Compound; Space group; Case; Theory; Remark; Result
ZnGaInO4; P2/m, No. 10; complex formed by Sn incorporated on the In sublattice and N incorporated on the O sublattice, cation-ordered, In site with 6 O neighbours (mean 2.19 Å) and O site with 3 In + 1 Zn neighbours (mean 2.12 Å), moment 2 μB in charge state +2 and 1 μB in charge state +1, metastable configuration at charge +1; r2SCAN + one-dimensional multiphonon theory with HSE06 coupling; "one charge is never the lowest (negative U); the pair isn't bound at some charges; one charge would lose its carrier to a band; from an extrapolated curve; other routes probably dominate; depends on where the coupling is taken; such values missed their lab check badly, and real capture can be far faster"; electron capture cross section by direct multiphonon emission at room temperature for the defect in charge state +2 8.1e-22 cm²
amorphous oxide with a metal composition of In:Ga:Zn = 2:1:1; -; "In atom (neighbours O at 2.02, 2.08, 2.20 and 2.24 Å; H at 2.28 Å; nearest metal In at 3.03 Å; 2.13 Å from the defect) at an O vacancy holding one H (charge 0; as H on metal; the missing O was bonded to 3 In and 1 Zn; nearest metals In at 2.0 Å, In at 2.1 Å, In at 2.4 Å, Zn at 2.5 Å and Zn at 3.5 Å)"; r²SCAN; "a learned potential made the glass; it may ionize in a larger cell; this form is never the stable one in HSE06"; "s-orbital spin population in the atom's PAW sphere 0.031 electrons; p-electron spin moment of the atom within its PAW sphere 0.026 electrons; l = 2 spin population in the atom's PAW augmentation sphere 0.008 electrons"